Calculated properties

[DFT (PBE)] ordered Ta0.5Nb0.5N (Imm2), 1:1 superlattice: average nearest-neighbor distance around Ta (CN = 6) = 2.230 angstrom
[r²SCAN+D3(BJ)] W2NbTaS4Se4 (Pm), 2:2 superlattice: average nearest-neighbor distance around Ta (CN = 6) = 2.510 angstrom, average nearest-neighbor distance around Nb (CN = 6) = 2.515 angstrom
[DFT-LDA] wolframite-type ScTaO4 (P2/c): average nearest-neighbor distance around Ta (CN = 6) = 1.984 angstrom